Computed values

1. InGa2P3 (space group P3m1), (11-20) plane strained biaxially by -3.6%, remaining dimensions unchanged: GW (G0W0 from LDA) theoretical band gap 1.62 eV
2. PbHfCO (space group P3m1), 3 GPa: rev-vdW-DF2 volume 17.9 Å³/atom
3. RuVO4 (space group Cmmm): BLYP density of states within about 0.2 eV of the Fermi level 0.617 states/eV per atom
4. TaNbMo2C2 (space group P3m1): PET-OMat-S (machine-learned potential) elastic constant C44 86.34 GPa, Poisson's ratio (Hill average) 0.301, longitudinal speed of sound in a polycrystal 6.176 km/s, transverse speed of sound in a polycrystal 3.293 km/s, elastic Debye temperature 461.8 K
5. RuCo3GeSi3 (space group R3), 7.5 GPa: DFT (PBEsol) lattice constant a 6.285 Å, lattice constant c 7.859 Å, density 8.057 g/cm³, mean distance to the nearest neighbour 2.315 Å, mean distance from the Ru site to its 13 nearest neighbours 2.581 Å
6. BaSrHfZrO6 (space group Pmmm), under uniaxial strain of +1% in the [001] direction, other dimensions fixed: PET-OMat-S+D3(BJ) (machine-learned potential) energy relative to the unstrained cell 1.295 meV/atom, uniaxial stress, positive in tension 2.824 GPa
7. HgSiNAs (space group P3m1): MACE-MPA-0 (machine-learned potential) bulk modulus 86 GPa
8. SnCuO2, 2D sheet: DFT (PBE) mean distance to the nearest neighbour 2.029 Å, height between the outermost atoms 1.546 Å, lattice constant a 3.840 Å, mean distance from the Cu site to its 4 nearest neighbours 1.952 Å
9. wurtzite InN (space group P63mc), (10-10) plane strained biaxially by -3%, remaining dimensions unchanged: DFT (PBE) mean distance to the nearest neighbour 2.141 Å, shortest distance from In to its first shell of neighbours 2.141 Å, longest distance from In to its first shell of neighbours 2.149 Å
10. Rb2CuSbBr6 (space group P-3m1): DFT (PBEsol) density 4.450 g/cm³, mean distance to the nearest neighbour 2.912 Å, lattice constant a 7.539 Å, lattice constant c 6.335 Å, mean distance from the Br site to its 2 nearest neighbours 2.734 Å
11. TiTaMo4 (space group Amm2): DFT (r2SCAN) density of states within about 0.2 eV of the Fermi level 0.632 states/eV per atom
12. Li6SiWO8 (space group P-42m): DFT (PBE) energy of formation -2.01 eV/atom
13. monoclinic CoGe (space group C2/m), ε_biax = +2.4% in the (001) plane: DFT (r2SCAN) density of states within about 0.2 eV of the Fermi level 0.546 states/eV per atom, energy relative to the unstrained cell 14.55 meV/atom, mean in-plane stress, positive in tension 7.212 GPa
14. ordered Ge0.25Si0.75O2 (space group C2/m), under uniaxial strain of +1% in the [001] direction: DFT (PBEsol) volume 8.4 Å³/atom
15. WO2, 2D sheet: revPBE theoretical band gap 1.38 eV
16. Ag2InScO4 (space group P-3m1): optB88-vdW theoretical smallest direct gap 1.671 eV
17. AlBi2FeO6 (space group R3), cell parameters taken from ScBi2FeO6: DFT (PBEsol) theoretical band gap 0.91 eV
18. Ag2ZnSnS4 (space group I-42m): r²SCAN+D3(BJ)-ATM energy relative to the I-4 structure 19.34 meV/atom
19. LiMgCl2 (space group P4/mmm), at 10 GPa: WC density of states within about 0.2 eV of the Fermi level 0.429 states/eV per atom, mean Fermi velocity 4.236 10⁵ m/s
20. MnBr2, 2D sheet, biaxially strained in plane by +1.5%: DFT (PBEsol) electron affinity 4.45 eV
21. Sc2GaN3 (space group P-3m1), ε_biax = -0.5% in the (0001) plane: GW (G0W0 from PBE) theoretical smallest direct gap 2.976 eV
22. HfZr2GeO8 (space group Pmm2): DFT (PBEsol) volume 10.8 Å³/atom
23. In2PSb (space group P3m1): PET-OMAD-S (machine-learned potential) elastic constant C44 19.40 GPa, Poisson's ratio (Hill average) 0.312, Vickers hardness (empirical estimate) 3.261 GPa, longitudinal speed of sound in a polycrystal 3.848 km/s, transverse speed of sound in a polycrystal 2.013 km/s, elastic Debye temperature 216.3 K
24. ZrTi3NbN5 (space group I4mm): DFT (r2SCAN) density of states within about 0.2 eV of the Fermi level 0.384 states/eV per atom